Computed values

When As2PPd8 in C2/m, no. 12 is calculated with PET-MAD-S 1.6 (machine-learned potential), the E_f is -0.39 eV atom⁻¹.
When Co4Ge2Hf3Si2 in Immm, no. 71 is calculated with PBEsol, the atomic volume is 13.8 Å³/atom.
When a substitutional C impurity at the N site (C_N) (next to 3 Nb and 3 Ta) in HfN6Nb4Ta in P-6m2, no. 187 (1 out of 24) is calculated with r²SCAN, the DOS near E_F (about ±0.4 eV) is 0.261 states/eV per atom.
When RhPt5Pd4 in P4/mmm is calculated with HSE06, the DOS near E_F (about ±0.2 eV) is 1.176 states/eV per atom.
When N2TaW in P3m1, no. 156 is calculated with r²SCAN, the E_f is -0.46 eV atom⁻¹.
When a 2D sheet of HfNbS6Zr in P312, no. 149 (layer count 2) is calculated with optB86b-vdW, the WF is 5.56 eV.
When a neutral Fe-on-Ni antisite (site 4 of 4) in Fe4CoNi7 in P-1 (24-atom cell) is calculated with r²SCAN, the mean outward displacement of first-shell atoms from the defect site is 0.011 Å and the maximum host-atom displacement Δr_max is 0.052 Å.
We ran r2SCAN+rVV10+SOC on Ge substituting for Bi in SrZnBiF in P4/nmm (1 in 8) and found that its energy of substitution is -0.20 eV.